compound; symmetry; system; functional; remark; result
intermetallic Ag3CuAu2Sn2; Amm2; -; DFT-PBEsol; without LO-TO splitting; highest Γ-point phonon frequency 165 cm^-1
tetragonal BaO2; I4/mmm; +2.4% shear strain between [001] and [110]; DFT-r2SCAN; -; theoretical VBM–CBM gap 2.69 eV
strontium bismuth oxide SrBi2O4; C2/m; under uniaxial strain of -2% in the [001] direction; r2SCAN+D3(BJ); without LO-TO splitting; highest Γ-point phonon frequency 679 cm^-1
Cs2NaSeTaTe3; Cm; -; DFT-r2SCAN; -; static k value 7.4